DFT results

At the r²SCAN ΔSCF level, the O atom (of those within 4 Å) whose 1s level changes most at interstitial H (charge -1) in amorphous In-Zn mixed oxide with a molar In-to-Zn ratio of 2:1 (remark: not checked against measurements; a learned potential made the glass; some sites aren't minima in HSE06; most sites probably have a lower form) shows a 1σ of the O 1s CLS (N = 8 sites) of 0.27 eV.

According to HSE06 ΔSCF on r²SCAN geometries, the O atom (of those within 4 Å) whose 1s level changes most at an O vacancy (charge +2) in non-crystalline In–Ga–Zn oxide with [In]:[Ga]:[Zn] = 3:1:1 (remark: not checked against measurements; a learned potential made the glass; some sites aren't minima in HSE06; some sites include a lasting rearrangement of the glass) has a 1σ of the O 1s CLS (N = 16 sites) of 0.39 eV.

At the r²SCAN ΔSCF level, the O atom (of those within 4 Å) whose 1s level changes most at an O vacancy (charge +2) in low-density amorphous InGaZnO₄ (5.53 g/cm³) (remark: not checked against measurements; a learned potential made the glass; some sites include a lasting rearrangement of the glass) shows a 1σ of the O 1s CLS (N = 32 sites) of 0.58 eV.

At the HSE06 ΔSCF on r²SCAN geometries level, the O atom (of those within 4 Å) whose 1s level changes most at an O vacancy holding one H (charge +1) in non-crystalline In–Ga–Zn oxide with [In]:[Ga]:[Zn] = 4:1:1 (remark: not checked against measurements; a learned potential made the glass; some sites include a lasting rearrangement of the glass) shows a 1σ of the O 1s CLS (N = 12 sites) of 0.32 eV.

At the LAK ΔSCF on r²SCAN geometries level, the O atom (of those within 4 Å) whose 1s level changes most at an O vacancy (charge +2) in amorphous Ga-Zn mixed oxide with a molar Ga-to-Zn ratio of 5:1 (remark: not checked against measurements; a learned potential made the glass; some sites include a lasting rearrangement of the glass) shows a 1σ of the O 1s CLS (N = 7 sites) of 0.59 eV.

According to HSE06 ΔSCF on r²SCAN geometries, a hydroxyl's O at interstitial H (charge +1) in non-crystalline In–Ga–Zn oxide with [In]:[Ga]:[Zn] = 10:1:1 (remark: a learned potential made the glass; some sites aren't minima in HSE06; some sites include a lasting rearrangement of the glass) has a 1σ of the O 1s CLS (N = 15 sites) of 0.47 eV.

At the r²SCAN ΔSCF level, a hydroxyl's O at an O vacancy holding two H (charge +2) in amorphous In-Zn mixed oxide with a molar In-to-Zn ratio of 1:1 (remark: a learned potential made the glass; some sites aren't minima in HSE06) shows a 1σ of the O 1s CLS (N = 4 sites) of 0.27 eV.

At the HSE06 ΔSCF on r²SCAN geometries level, the O atom (of those within 4 Å) whose 1s level changes most at an O vacancy holding one H (charge +1) in amorphous Ga-Zn mixed oxide with a molar Ga-to-Zn ratio of 1:1 (remark: not checked against measurements; a learned potential made the glass; some sites include a lasting rearrangement of the glass) shows a 1σ of the O 1s CLS (N = 6 sites) of 0.26 eV.

According to LAK ΔSCF on r²SCAN geometries, a hydroxyl's O at interstitial H (charge +1) in In₂O₃ (amorphous) (remark: a learned potential made the glass; some sites aren't minima in HSE06; some sites include a lasting rearrangement of the glass) has a 1σ of the O 1s CLS (N = 16 sites) of 0.41 eV.

According to r²SCAN ΔSCF, the O atom (of those within 4 Å) whose 1s level changes most at an O vacancy holding one H (charge +1) in non-crystalline In–Ga–Zn oxide with [In]:[Ga]:[Zn] = 1:1:2 (remark: not checked against measurements; a learned potential made the glass; some sites include a lasting rearrangement of the glass) has a 1σ of the O 1s CLS (N = 17 sites) of 0.43 eV.

According to LAK ΔSCF on r²SCAN geometries, the O atom (of those within 4 Å) whose 1s level changes most at an O vacancy (charge +2) in amorphous In-Ga-Zn oxide (In:Ga:Zn = 2:1:3) (remark: not checked against measurements; a learned potential made the glass; some sites include a lasting rearrangement of the glass) has a 1σ of the O 1s CLS (N = 8 sites) of 0.49 eV.

At the r²SCAN ΔSCF level, a hydroxyl's O at interstitial H (charge +1) in amorphous In-Ga-Zn oxide (In:Ga:Zn = 1:2:1) (remark: a learned potential made the glass; some sites include a lasting rearrangement of the glass) shows a 1σ of the O 1s CLS (N = 15 sites) of 0.46 eV.

At the HSE06 ΔSCF on r²SCAN geometries level, the O atom (of those within 4 Å) whose 1s level changes most at an O vacancy (charge +2) in non-crystalline In–Ga–Zn oxide with [In]:[Ga]:[Zn] = 3:2:1 (remark: not checked against measurements; a learned potential made the glass; some sites include a lasting rearrangement of the glass) shows a 1σ of the O 1s CLS (N = 8 sites) of 0.53 eV.

According to LAK ΔSCF on r²SCAN geometries, the O atom (of those within 4 Å) whose 1s level changes most at an O vacancy (charge +2) in amorphous In-Ga-Zn oxide (In:Ga:Zn = 5:1:6) (remark: not checked against measurements; a learned potential made the glass; some sites aren't minima in HSE06; some sites include a lasting rearrangement of the glass) has a 1σ of the O 1s CLS (N = 16 sites) of 0.51 eV.

At the r²SCAN ΔSCF level, the O atom (of those within 4 Å) whose 1s level changes most at an O vacancy holding one H (charge -1; with two electrons trapped on metals) in non-crystalline In–Ga–Zn oxide with [In]:[Ga]:[Zn] = 1:1:4 (remark: not checked against measurements; a learned potential made the glass; most sites may ionize in a larger cell; some sites include a lasting rearrangement of the glass; most sites are probably less stable than at charge +1) shows a 1σ of the O 1s CLS (N = 12 sites) of 0.54 eV.

According to r²SCAN ΔSCF, the O atom (of those within 4 Å) whose 1s level changes most at an O vacancy holding one H (charge -1; with two electrons trapped on metals) in amorphous In-Zn oxide (In:Zn = 1:5) (remark: not checked against measurements; a learned potential made the glass; most sites may ionize in a larger cell; most sites are probably less stable than at charge +1) has a 1σ of the O 1s CLS (N = 5 sites) of 0.27 eV.

At the LAK ΔSCF on r²SCAN geometries level, the O atom (of those within 4 Å) whose 1s level changes most at interstitial H (charge -1) in amorphous In-Ga oxide (In:Ga = 1:2) (remark: not checked against measurements; a learned potential made the glass; some sites include a lasting rearrangement of the glass; most sites probably have a lower form) shows a 1σ of the O 1s CLS (N = 8 sites) of 0.56 eV.

According to r²SCAN ΔSCF, a hydroxyl's O at interstitial H (charge -1; with two electrons trapped on metals) in amorphous Ga-Zn mixed oxide with a molar Ga-to-Zn ratio of 1:2 (remark: a learned potential made the glass; some sites may ionize in a larger cell; some sites include a lasting rearrangement of the glass; most sites are probably less stable than at charge +1) has a 1σ of the O 1s CLS (N = 8 sites) of 0.60 eV.

At the LAK ΔSCF on r²SCAN geometries level, the O atom (of those within 4 Å) whose 1s level changes most at interstitial H (charge -1) in non-crystalline In–Ga–Zn oxide with [In]:[Ga]:[Zn] = 2:3:1 (remark: not checked against measurements; a learned potential made the glass; some sites include a lasting rearrangement of the glass; most sites probably have a lower form) shows a 1σ of the O 1s CLS (N = 8 sites) of 0.46 eV.

At the r²SCAN ΔSCF level, the O atom (of those within 4 Å) whose 1s level changes most at an O vacancy holding one H (charge -1; with two electrons trapped on metals) in non-crystalline In–Ga–Zn oxide with [In]:[Ga]:[Zn] = 5:1:3 (remark: not checked against measurements; a learned potential made the glass; most sites may ionize in a larger cell; most sites are probably less stable than at charge +1) shows a 1σ of the O 1s CLS (N = 6 sites) of 0.47 eV.

According to r²SCAN ΔSCF, the O atom (of those within 4 Å) whose 1s level changes most at an O vacancy holding one H (charge +1) in amorphous In-Zn mixed oxide with a molar In-to-Zn ratio of 5:1 (remark: not checked against measurements; a learned potential made the glass) has a 1σ of the O 1s CLS (N = 6 sites) of 0.33 eV.

At the r²SCAN ΔSCF level, a hydroxyl's O at an O vacancy holding two H (charge +2) in amorphous In-Zn oxide (In:Zn = 1:3) (remark: a learned potential made the glass) shows a 1σ of the O 1s CLS (N = 4 sites) of 0.12 eV.

According to r²SCAN ΔSCF, the O atom (of those within 4 Å) whose 1s level changes most at an O vacancy holding one H (charge +1) in amorphous In-Ga mixed oxide with a molar In-to-Ga ratio of 2:1 (remark: not checked against measurements; a learned potential made the glass; some sites include a lasting rearrangement of the glass) has a 1σ of the O 1s CLS (N = 5 sites) of 0.42 eV.

At the r²SCAN ΔSCF level, a hydroxyl's O at interstitial H (charge -1; with two electrons trapped on metals) in non-crystalline In–Ga–Zn oxide with [In]:[Ga]:[Zn] = 1:3:2 (remark: a learned potential made the glass; some sites may ionize in a larger cell; some sites include a lasting rearrangement of the glass; most sites are probably less stable than at charge +1) shows a 1σ of the O 1s CLS (N = 21 sites) of 0.46 eV.

At the r²SCAN ΔSCF level, a hydroxyl's O at interstitial H (charge -1; with two electrons trapped on metals) in amorphous Ga2O3 (remark: a learned potential made the glass; most sites include a lasting rearrangement of the glass; most sites are probably less stable than at charge +1) shows a 1σ of the O 1s CLS (N = 16 sites) of 0.56 eV.

At the LAK ΔSCF on r²SCAN geometries level, the O atom (of those within 4 Å) whose 1s level changes most at an O vacancy (charge +2) in non-crystalline In–Ga–Zn oxide with [In]:[Ga]:[Zn] = 2:1:2 (remark: not checked against measurements; a learned potential made the glass; some sites include a lasting rearrangement of the glass) shows a 1σ of the O 1s CLS (N = 16 sites) of 0.52 eV.